DFT results

compound  symmetry  theory  electron band mass [mₑ]
AuCNS  R3m  LDA  0.48
ZnZrO3  Pnma  optB88-vdW  0.44